Simulation summary

According to HSE06 hybrid DFT, Hf-on-Si substitution near the interface between an orthorhombic Hf0.5Zr0.5O2(100) overlayer and amorphous SiO2 (at a depth of 1.0 Å in amorphous SiO2 from interface 2, 5-fold coordinated by O) (remark: one site in one model; shallow levels aren't counted) has a stable charge with the Fermi level at the VBM of orthorhombic Hf0.5Zr0.5O2 of 2 e and a stable charge with the Fermi level at the CBM of orthorhombic Hf0.5Zr0.5O2 of 0.00 e. At the r2SCAN meta-GGA level, near-interface H interstitial in the o-Hf0.5Zr0.5O2(100)/a-Al2O3 stack (6.4 Å inside o-Hf0.5Zr0.5O2 from interface #1, 1 O neighbours at charge +1, 1 Hf and 2 Zr neighbours at charge -1) (remark: one site in one model; shallow levels aren't counted) shows a stable charge with the Fermi level at the VBM of orthorhombic Hf0.5Zr0.5O2 of 1 e and a stable charge with the Fermi level at the CBM of orthorhombic Hf0.5Zr0.5O2 of -1 e.